When $\mathrm{Cu_{Si}}$ in 3C-SiC (F$\bar{4}$3m) (defect conc. 1E20/cm³, zero charge, 3 unpaired e⁻, temp. 300 K, relaxation-time approx.) is calculated with PBEsol (partly with r2SCAN force constants) + T-matrix and Boltzmann transport (remark: the same calculation in r2SCAN missed its lab check; leaves out scattering by the defect's spin or reorientation; may not be converged in the phonon mesh; from a small supercell, whose images affect the defect strongly), the phonon frequency (below which 50% of the heat is carried) is 2.6 THz and the phonon mean free path (below which 50% of the heat is carried) is 1100 nm.